Computed values

Task: estimate the r2SCAN meta-GGA result for Ba1 O4 Y2 (space group Pnma, #62).
Answer: compliance coefficient S11 (0 K) 6.54 1/TPa, compliance coefficient S22 (0 K) 4.66 1/TPa, compliance coefficient S33 (0 K) 6.38 1/TPa, compliance coefficient S12 (0 K) -1.06 1/TPa, compliance coefficient S13 (0 K) -2.07 1/TPa and compliance coefficient S23 (0 K) -1.52 1/TPa

Q: What does r2SCAN meta-GGA give for O3 Te1 (space group R-3c, #167)?
A: The S11 + S12 at 0 K is 6.71 1/TPa, the compliance coefficient S13 (0 K) is -2.03 1/TPa and the compliance coefficient S33 (0 K) is 4.65 1/TPa.

Task: estimate the r2SCAN meta-GGA result for Ga1 O1 (space group P41212, #92).
Answer: S11 + S12 at 0 K 7.17 1/TPa, compliance coefficient S13 (0 K) -2.70 1/TPa and compliance coefficient S33 (0 K) 6.80 1/TPa

Task: estimate the r2SCAN meta-GGA result for Mg3CdO4 (space group Pmn21).
Answer: compliance coefficient S11 (0 K) 9.15 1/TPa, compliance coefficient S22 (0 K) 9.15 1/TPa, compliance coefficient S33 (0 K) 10.3 1/TPa, compliance coefficient S12 (0 K) -3.27 1/TPa, compliance coefficient S13 (0 K) -3.41 1/TPa and compliance coefficient S23 (0 K) -3.33 1/TPa

Q: What does r2SCAN meta-GGA give for hexagonal NbSi2?
A: The S11 + S12 at 0 K is 2.52 1/TPa, the compliance coefficient S13 (0 K) is -0.45 1/TPa and the compliance coefficient S33 (0 K) is 2.37 1/TPa.

Task: estimate the r2SCAN meta-GGA result for Cu1 La1 O3 (space group R-3c, #167).
Answer: S11 + S12 at 0 K 3.37 1/TPa, compliance coefficient S13 (0 K) -1.33 1/TPa and compliance coefficient S33 (0 K) 4.47 1/TPa

Q: What does r2SCAN meta-GGA give for 8H-SiC?
A: The S11 + S12 at 0 K is 1.64 1/TPa, the compliance coefficient S13 (0 K) is -0.14 1/TPa and the compliance coefficient S33 (0 K) is 1.80 1/TPa.

Task: estimate the r2SCAN+U result for O6 Ta2 V1 (space group P42/mnm, #136).
Answer: S11 + S12 at 0 K 2.84 1/TPa, compliance coefficient S13 (0 K) -1.03 1/TPa and compliance coefficient S33 (0 K) 3.36 1/TPa